Crystal, Case, Method, Density of states within about 0.2 eV of the Fermi level [states/eV per atom], Mean Fermi velocity [10⁵ m/s], Energy relative to the unstrained cell [meV/atom], "Uniaxial stress, positive in tension [GPa]"
copper, +3% [001] uniaxial strain, DFT-PBEsol, 0.300, 10.89, 2.966, 2.893